Compound; System; Functional; Remark; Cobalt 2p3/2 electron binding energy below the Fermi level after calibration against a single experimental peak [eV]
bare Co(0001); "surface Co atom (bonded to H and 9 Co, and to Si of the adsorbate; 0.1 Å above the adsorbate-free surface's top heavy atom) beside reacted SiHMe3 (split into C3H9Si (on Co) and H (on Co)), coverage 1.19 per nm²"; RPBE ΔSCF on r2SCAN+rVV10 geometries; "its lab check passed, but had no case like this; its calibration, in a metal, may not carry over; other products may be lower; about the mean of a spin-split line"; 778.12
bare CoSi2(111), ending in a Si-Co-Si trilayer; "surface Co atom (bonded to 7 Si, and to N of the adsorbate; 1.3 Å below the adsorbate-free surface's top heavy atom) beside intact adsorbed NO, coverage 0.91 per nm²"; RPBE ΔSCF on r2SCAN+rVV10 geometries; "its lab check passed, but had no case like this; its calibration, in a metal, may not carry over"; 778.64